At the DFT-r2SCAN level, an O atom (bonded to 3 Ga; 2.40 Å from the defect) at an O vacancy (charge 0; the missing O was bonded to 3 Ga; nearest metals Ga at 1.4 Å, Ga at 1.6 Å, Ga at 2.3 Å, Ga at 3.4 Å and Zn at 3.4 Å) in gallium zinc oxide (amorphous, 2 Ga per 1 Zn) (remark: not checked against measurements; a learned potential made the glass; with the core hole its sign may differ) shows an initial-state O 1s core-level shift (CLS) from the mean O binding energy in the defect-free film of 0.71 eV and an initial-state oxygen 1s core-electron binding energy minus that of the same atom without the defect of 0.07 eV.

According to DFT-r2SCAN, an O atom (neighbours Ga at 1.86 Å (which has 5 O), Zn at 1.91 Å (4 O), In at 2.06 Å (5 O); 2.53 Å from the defect) at an O vacancy (charge +2; the missing O was bonded to 1 In and 2 Ga; nearest metals In at 1.8 Å, Ga at 1.9 Å, Ga at 2.2 Å, Ga at 3.5 Å and Zn at 3.7 Å) in amorphous In-Ga-Zn-O (In:Ga:Zn = 1:2:1) (remark: not checked against measurements; a learned potential made the glass; includes a lasting rearrangement of the glass; without the cell's charged background, about 0.2 eV higher per unit of positive charge; with the core hole its sign may differ) has an initial-state O 1s core-level shift (CLS) from the mean O binding energy in the defect-free film of -0.51 eV and an initial-state oxygen 1s core-electron binding energy minus that of the same atom without the defect of -0.92 eV.

At the DFT-r2SCAN level, an O atom (bonded to 2 In and 2 Zn; 3.78 Å from the defect) at an O vacancy (charge +2; the missing O was bonded to 1 In and 3 Zn; nearest metals Zn at 2.0 Å, Zn at 2.2 Å, Zn at 2.5 Å, In at 2.6 Å and Zn at 3.4 Å) in indium zinc oxide (amorphous, 1 In per 1 Zn) (remark: not checked against measurements; a learned potential made the glass; without the cell's charged background, about 0.2 eV higher per unit of positive charge; with the core hole its sign may differ) shows an initial-state O 1s core-level shift (CLS) from the mean O binding energy in the defect-free film of -0.12 eV and an initial-state oxygen 1s core-electron binding energy minus that of the same atom without the defect of -0.07 eV.

According to DFT-r2SCAN, an O atom (bonded to 2 In and 1 Ga; 2.34 Å from the defect) at interstitial H (charge +1; as a hydroxyl; nearest metals In at 2.6 Å, In at 2.8 Å, In at 2.9 Å, In at 3.0 Å and Ga at 3.1 Å) in amorphous In-Ga-Zn-O (In:Ga:Zn = 2:2:1) (remark: not checked against measurements; a learned potential made the glass; without the cell's charged background, about 0.2 eV higher per unit of positive charge; with the core hole its sign may differ) has an initial-state O 1s core-level shift (CLS) from the mean O binding energy in the defect-free film of -0.09 eV and an initial-state oxygen 1s core-electron binding energy minus that of the same atom without the defect of 0.11 eV.

According to DFT-r2SCAN, an O atom (bonded to 2 In, 1 Ga and 1 Zn; 2.80 Å from the defect) at an O vacancy holding one H (charge +1; as H on metal; the missing O was bonded to 3 In and 1 Zn; nearest metals Zn at 1.8 Å, In at 2.1 Å, In at 2.4 Å, In at 2.5 Å and Ga at 3.6 Å) in amorphous InGaZnO4 (remark: not checked against measurements; a learned potential made the glass; without the cell's charged background, about 0.2 eV higher per unit of positive charge; with the core hole its sign may differ) has an initial-state O 1s core-level shift (CLS) from the mean O binding energy in the defect-free film of 0.08 eV and an initial-state oxygen 1s core-electron binding energy minus that of the same atom without the defect of 0.40 eV.

At the DFT-r2SCAN level, an O atom (bonded to 1 In and 2 Ga; to 2 In and 2 Ga without the defect; 2.99 Å from the defect) at interstitial H (charge -1; as a hydroxyl; nearest metals Ga at 2.4 Å, Ga at 2.5 Å, Ga at 2.5 Å, Ga at 2.8 Å and In at 2.9 Å) in indium gallium oxide (amorphous, 1 In per 1 Ga) (remark: not checked against measurements; a learned potential made the glass; it may ionize in a larger cell; metals trap two of the electrons, and in HSE06 such forms are almost never as stable as charge +1; includes a lasting rearrangement of the glass; without the cell's charged background, about 0.2 eV higher per unit of positive charge; with the core hole its sign may differ) shows an initial-state O 1s core-level shift (CLS) from the mean O binding energy in the defect-free film of -0.30 eV and an initial-state oxygen 1s core-electron binding energy minus that of the same atom without the defect of -0.45 eV.

According to DFT-r2SCAN, an O atom (bonded to 2 In and 1 Ga; 2.64 Å from the defect) at an O vacancy holding two H (charge 0; as two H on metals; the missing O was bonded to 1 In and 3 Zn; nearest metals Zn at 1.8 Å, In at 2.1 Å, Zn at 2.1 Å, Zn at 2.6 Å and Zn at 3.5 Å) in amorphous In-Ga-Zn-O (In:Ga:Zn = 1:1:2) (remark: not checked against measurements; a learned potential made the glass; with the core hole its sign may differ) has an initial-state O 1s core-level shift (CLS) from the mean O binding energy in the defect-free film of -0.18 eV and an initial-state oxygen 1s core-electron binding energy minus that of the same atom without the defect of 0.08 eV.

At the DFT-r2SCAN level, an O atom (bonded to 2 In and 1 Ga; 2.47 Å from the defect) at an O vacancy holding one H (charge +1; as H on metal; the missing O was bonded to 3 In and 1 Ga; nearest metals In at 2.2 Å, In at 2.2 Å, In at 2.3 Å, Ga at 2.4 Å and In at 3.1 Å) in amorphous In-Ga-Zn oxide (In:Ga:Zn = 4:1:1) (remark: not checked against measurements; a learned potential made the glass; without the cell's charged background, about 0.2 eV higher per unit of positive charge; with the core hole its sign may differ) shows an initial-state O 1s core-level shift (CLS) from the mean O binding energy in the defect-free film of 0.03 eV and an initial-state oxygen 1s core-electron binding energy minus that of the same atom without the defect of 0.27 eV.

At the DFT-r2SCAN level, an O atom (bonded to 1 In, 1 Ga and 2 Zn; 2.89 Å from the defect) at an O vacancy holding one H (charge +1; as H on metal; the missing O was bonded to 2 In, 1 Ga and 1 Zn; nearest metals Zn at 2.0 Å, In at 2.1 Å, Ga at 2.3 Å, In at 2.5 Å and Zn at 3.2 Å) in amorphous In-Ga-Zn-O (In:Ga:Zn = 3:1:2) (remark: not checked against measurements; a learned potential made the glass; without the cell's charged background, about 0.2 eV higher per unit of positive charge; with the core hole its sign may differ) shows an initial-state O 1s core-level shift (CLS) from the mean O binding energy in the defect-free film of 0.87 eV and an initial-state oxygen 1s core-electron binding energy minus that of the same atom without the defect of 0.12 eV.

At the DFT-r2SCAN level, an O atom (bonded to 2 Ga and 1 Zn; 2.88 Å from the defect) at an O vacancy (charge +2; the missing O was bonded to 1 Ga and 3 Zn; nearest metals Zn at 2.2 Å, Ga at 2.5 Å, Zn at 2.6 Å, Zn at 2.7 Å and Zn at 3.4 Å) in amorphous In-Ga-Zn-O (In:Ga:Zn = 1:3:6) (remark: not checked against measurements; a learned potential made the glass; without the cell's charged background, about 0.2 eV higher per unit of positive charge; with the core hole its sign may differ) shows an initial-state O 1s core-level shift (CLS) from the mean O binding energy in the defect-free film of 0.40 eV and an initial-state oxygen 1s core-electron binding energy minus that of the same atom without the defect of 0.11 eV.

According to DFT-r2SCAN, an O atom (bonded to 2 In and 1 Zn; 2.92 Å from the defect) at an O vacancy holding one H (charge +1; as H on metal; the missing O was bonded to 3 In and 1 Ga; nearest metals Ga at 2.1 Å, In at 2.2 Å, In at 2.3 Å, In at 2.6 Å and Zn at 3.6 Å) in amorphous In-Ga-Zn-O (In:Ga:Zn = 3:2:1) (remark: not checked against measurements; a learned potential made the glass; without the cell's charged background, about 0.2 eV higher per unit of positive charge; with the core hole its sign may differ) has an initial-state O 1s core-level shift (CLS) from the mean O binding energy in the defect-free film of -0.04 eV and an initial-state oxygen 1s core-electron binding energy minus that of the same atom without the defect of 0.25 eV.

At the DFT-r2SCAN level, an O atom (bonded to 1 In and 2 Ga; 2.70 Å from the defect) at an O vacancy (charge 0; the missing O was bonded to 4 Ga; nearest metals Ga at 1.8 Å, Ga at 2.1 Å, Ga at 2.3 Å, Ga at 2.3 Å and Ga at 3.2 Å) in indium gallium oxide (amorphous, 1 In per 2 Ga) (remark: not checked against measurements; a learned potential made the glass; with the core hole its sign may differ) shows an initial-state O 1s core-level shift (CLS) from the mean O binding energy in the defect-free film of 0.05 eV and an initial-state oxygen 1s core-electron binding energy minus that of the same atom without the defect of -0.34 eV.